First-principles data

GaIn3P2As2 (space group Cmm2, no. 35) by OFR2 (remark: doubtful: it includes the strain energy of another functional's geometry) -> total energy with respect to the Amm2-ordered phase -7.069 meV per atom
SrV10O15 (strontium vanadium oxide) (space group Cmce, no. 64), +2% [010] uniaxial strain by r²SCAN (remark: doubtful; without LO-TO splitting) -> highest Γ-point phonon frequency 612 1/cm
Y5Ti3N8 (yttrium titanium nitride) (space group R-3m, no. 166), at the lattice parameters of Y5Zr3N8 by GGA-PBEsol -> density of electronic states g(E) within roughly 0.4 eV on either side of the Fermi level 0.307 states/eV per atom
HgAg4Ge2S7 (space group Cc, no. 9) by B1WC -> computed electronic band gap 1.57 eV